DFT results

ZrZnAlIn (Pmmm) / RPA@r2SCAN / enthalpy of mixing ΔH_mix from the P4/mmm end members ZrZnAl2 and ZrZnIn2 28.05 meV per atom